Computed values

Calculations on the reaction In-O + NH3 → In-NH2 + H-O of one molecule with one In-O bond in a-InGaZnO4 (one scissile bond of 2.12 Å picked for a low-energy TS, attacked In centre bearing 6 O, departing O bearing 1 Zn and 2 In at 116° and 138° to the scissile bond) with r2SCAN on r2SCAN+rVV10 geometries (remark: not checked against measurements; a learned potential made the glass; other bonds change too; the search is unsure in glasses with a metal) yield an energy of the molecule beside the bond before it reacts (relative to the free gas and the empty glass) of 0.61 eV.

Calculations on the reaction Si-C + CH3OH → Si-OCH3 + H-C of one molecule with one Si-C bond in amorphous SiOCN with 11% H (modelled as Si40O40N18C10H14) (at one 1.91 Å bond picked for a low transition state, with the attacked Si bonded to 1 O and 3 C, and the leaving C to 4 Si at angles of 106°, 107° and 122° to the bond) with rev-vdW-DF2 on r2SCAN+rVV10 geometries (remark: not checked against measurements; the glass is a bond-switching model) yield an energy of the molecule beside the bond before it reacts (relative to the free gas and the empty glass) of -0.54 eV.

Calculations on the reaction Si-O + H2 → Si-H + H-O of one molecule with one Si-O bond in a-La2Si2O7 (local geometry of one site picked for a low-energy final state: 1.64 Å bond from the attacked Si (4 O ligands) to the leaving O (bound to 1 Si and 2 La, angles to the bond 96° and 108°)) with PBE0-D3(BJ) on r2SCAN+rVV10 geometries (remark: not checked against measurements; a learned potential made the glass; other bonds change too; the search is unsure in glasses with a metal) yield an energy of the molecule beside the bond before it reacts (relative to the free gas and the empty glass) of 0.13 eV.

Calculations on the reaction Si-CH3 + CH3OH → Si-OCH3 + CH4 of one molecule with one Si-CH3 bond in organosilicate glass (SiCOH) with one methyl group to three Si (modelled as Si30C10O55H30) (at one 1.84 Å bond picked for a low transition state, with the attacked Si bonded to 3 O and 1 C, and the leaving C to 3 H and 1 Si at angles of 110°, 111° and 112° to the bond) with r2SCAN on r2SCAN+rVV10 geometries (remark: not checked against measurements; the glass is a bond-switching model) yield an energy of the molecule beside the bond before it reacts (relative to the free gas and the empty glass) of -0.24 eV.